compound & space group & case & functional & remark & density of states within about 0.4 eV of the Fermi level [states/eV per atom] \\
\hline
hafnium niobium telluride Hf$_{3}$Nb$_{2}$Te$_{10}$ & P-3m1 & fixed Hf$_{3}$V$_{2}$Te$_{10}$ cell & PBE+D3(BJ) & doubtful: the average over energy may be far from the value at the Fermi level itself, and can even change the other way & 0.451 \\
SnCSi$_{2}$Se$_{8}$ & P3m1 & - & r2SCAN & doubtful & 0.582 \\